Computed values

Al5Sc3O12 (Ia-3d), neutral Sc monovacancy, Sc-rich by r2SCAN meta-GGA → defect formation enthalpy ΔH_f 14.46 eV
AlNiLiBr6 (P-1), neutral Al monovacancy, Al-rich by r2SCAN meta-GGA → defect formation enthalpy ΔH_f 6.25 eV
TaAgCs2TeS3 (Cc), neutral Ag monovacancy, Ag-rich by r2SCAN+rVV10 → defect formation enthalpy ΔH_f 1.34 eV
Mg6Sb2Te3 (I-4m2), neutral Te monovacancy, Te-rich by r2SCAN+rVV10 → defect formation enthalpy ΔH_f 3.95 eV
BaIrAs2 (C2/m), neutral Ba vacancy, Ba-rich by r2SCAN meta-GGA → defect formation enthalpy ΔH_f 4.23 eV
Pt2NiTa (Pmmn), neutral Ni monovacancy, Ni-rich by r2SCAN meta-GGA → defect formation enthalpy ΔH_f 0.98 eV
Nb6Zr20CaN27 (C2/m), neutral N monovacancy, N-rich by r2SCAN meta-GGA → defect formation enthalpy ΔH_f 2.17 eV
GaZnRh2 (Fm-3m), neutral Ga monovacancy, Ga-rich by r2SCAN meta-GGA → defect formation enthalpy ΔH_f 3.75 eV
Rh2NiTi (P42/mmc), neutral Ti monovacancy, Ti-rich by r2SCAN meta-GGA → defect formation enthalpy ΔH_f 4.65 eV
AlZnMgAgTe4 (I-4), neutral Te monovacancy, Te-rich by r2SCAN+rVV10 → defect formation enthalpy ΔH_f 2.99 eV
Mn2InN (I4/mmm), neutral In vacancy, In-rich by r2SCAN meta-GGA → defect formation enthalpy ΔH_f 1.19 eV
HfSnS3 (P21/m), neutral S vacancy, S-rich by HSE06+D3 → defect formation enthalpy ΔH_f 2.63 eV